Calculated properties

r²SCAN gives Ba2AgGa4Sn3 (P-4m2, #115) a spectral position of the reflectivity minimum of 620 nm and a reflectance at the dip of 54 %.
r²SCAN gives Sc2Zr2BiAs (I4mm, #107) a spectral position of the reflectivity minimum of 440 nm and a reflectance at the dip of 38 %.